DFT results

compound  space group  case  method  nearest-neighbor distance of Ta in the bulk [Å]  net charge on the tantalum atom from Löwdin population analysis, in the bulk [e]
Mo (molybdenum)  Im-3m  substitutional Ta (Mo site) at the 1/2⟨111⟩ dislocation of edge character, b = 1/2⟨111⟩, ξ ∥ ⟨112⟩, (110) glide plane, defect repeated periodically every 7.7 Å along the line  DFT (PBEsol)  2.73  0.03